Calculated properties

## TlIn3S5 [C2/m], reaction: uptake_O2
RPA, on the same equation results
remark: with the correction of another form of a product
exothermicity of O2 uptake (RPA): 3.91 eV per molecule

## TlIn5S8 [C2/m], reaction: uptake_O2
RPA, on the same equation results
remark: with the correction of another form of a product
exothermicity of O2 uptake (RPA): 3.93 eV per molecule